First-principles data

formula & system & method & net unpaired spin inside the atomic Voronoi polyhedron [electrons] \\
\hline
sinoite (Si$_2$N$_2$O) & vanadium substituting for Si, charge -1, spin 1, about C1 symmetry, nucleus: V with 1 O at 1.81 Å and 3 N at 1.92 to 1.95 Å, part of the defect and with the most spin & DD-PBE0 on HSE06 geometries & 1.837 \\